Calculated properties

[r2SCAN meta-GGA] Cu (copper) (space group Fm-3m, no. 225), relaxed [100] tensile loading at a fixed hydrostatic pressure of 8 GPa, with the pressurized crystal as the stress and strain reference (remark: past the first instability in r2SCAN): true stress in tension at 40% strain = 35.9 GPa, true stress in tension at 42.5% strain = 35.8 GPa, true stress in tension at 45% strain = 35.4 GPa, true stress in tension at 47.5% strain = 34.9 GPa
[r2SCAN meta-GGA] Mo (molybdenum) (space group Im-3m, no. 229), tensile loading in the [110] direction, uniaxial stress state (remark: past the first instability in r2SCAN): true stress in tension at 37.5% strain = 42.6 GPa